{"formula": "CsN₃(100) on a BaSe(100) substrate", "xc": "r2SCAN+rVV10", "interface separation energy [J/m²]": 0.37, "smallest cross-interface atomic separation [angstrom]": 2.76, "interface dipole [eV]": -0.76}
{"formula": "Cu(100) on a Ge(100) substrate", "xc": "r2SCAN+rVV10", "smallest cross-interface atomic separation [angstrom]": 2.36, "interface dipole [eV]": 0.08}
{"formula": "interface between amorphous Si₀.₈P₀.₂O₂.₁ and GaN", "xc": "dielectric-dependent PBE0", "remark": "a learned potential made the glass", "calculated insulator band gap [eV]": 9.227}
{"formula": "Nb₄O₅(201) on a TmIn₃(111) substrate", "xc": "r2SCAN+rVV10", "interface separation energy [J/m²]": 1.75, "smallest cross-interface atomic separation [angstrom]": 2.13, "V_CPD [eV]": -0.19}
{"formula": "Gd₂Ti₂O₇(110) contacted by YPd₃(110)", "xc": "r2SCAN+rVV10 with HSE06 band edges", "remark": "this method failed a lab check: a barrier's change between two metals on one substrate; 4f levels left out", "n-type barrier height [eV]": 0.84, "p-type barrier height [eV]": 3.65}
{"formula": "Zr₃O(0001) on a Bi₂MoO₆(120) substrate", "xc": "r2SCAN+rVV10", "smallest cross-interface atomic separation [angstrom]": 1.95, "interface dipole [eV]": -0.30}
{"formula": "Mo₃Si deposited on Si(110), with segregated As", "xc": "r2SCAN", "interface energy per unit area [J/m²]": 1.22}
{"formula": "ZrSi₂ deposited on Si(110), with segregated O", "xc": "r2SCAN with HSE06 band edges", "remark": "this method failed its lab check", "n-type barrier height [eV]": 0.44, "p-type barrier height [eV]": 0.68}
{"formula": "Fm-3m NdS(100) on Cmcm Ta3N5(001)", "xc": "r2SCAN+rVV10", "smallest cross-interface atomic separation [angstrom]": 2.35, "interface dipole [eV]": -0.67}
{"formula": "junction between AlGaSb (Al fraction 0.8125) and GaSb, strained to GaSb (110)", "xc": "HSE06 + spin-orbit coupling", "ΔEc (GaSb relative to Al₀.₈₁₂₅Ga₀.₁₈₇₅Sb) [eV]": -0.426, "ΔEv (Al₀.₈₁₂₅Ga₀.₁₈₇₅Sb relative to GaSb) [eV]": -0.340, "calculated Eg(Al₀.₈₁₂₅Ga₀.₁₈₇₅Sb) [eV]": 1.359, "calculated Eg(GaSb) [eV]": 0.593}
{"formula": "CuAl(10-1) on a Pd₄Se(100) substrate", "xc": "r2SCAN+rVV10", "interface separation energy [J/m²]": 4.29, "smallest cross-interface atomic separation [angstrom]": 2.33, "V_CPD [eV]": -0.54}
{"formula": "P21/c MoO2(10-1) on P-4m2 AlGaAs2(100) [zincblende (110)]", "xc": "r2SCAN+rVV10", "smallest cross-interface atomic separation [angstrom]": 1.76, "interface dipole [eV]": -0.19}